Calculations on triclinic ZrMo3S4Se2Te2 in P1 with MS0 (remark: doubtful: it includes the strain energy of another functional's geometry) yield an energy relative to the composition-weighted average of Mo2S2SeTe and Zr2S2SeTe in their Cm forms of 80.19 meV atom⁻¹.